DFT results

| Crystal | Space group | Case | Theory | Result |
|---|---|---|---|---|
| CoNiGeSi | Pm | - | rSCAN | mean density of states in a window of roughly ±0.2 eV centred on EF 0.336 states/eV per atom |
| Au3Ir3Mn2 | P-4m2 | same cell size and shape as Mn2Co3Au3 | PBE | mean density of states in a window of roughly ±0.2 eV centred on EF 0.758 states/eV per atom; DOS spin polarization near EF 42.74 %; largest local spin magnetic moment μ_spin 3.844 μ_B |